Cu1 Rh1 (No. 129)
functional: DFT (PBEsol)
N(E) within ~0.2 eV of E_F: 1.008 states/eV per atom
average electron speed at the Fermi level: 2.906 10⁵ m/s
ħω_p (directional average): 4.889 eV
in-plane Drude plasma frequency: 4.989 eV
ω_p ∥ c: 4.683 eV
orientationally averaged ρλ figure of merit: 8.267 10⁻¹⁶ Ω m²

Ba2 Pb1 Si1 Zn2 (No. 187)
functional: DFT (PBEsol)
N(E) within ~0.2 eV of E_F: 0.367 states/eV per atom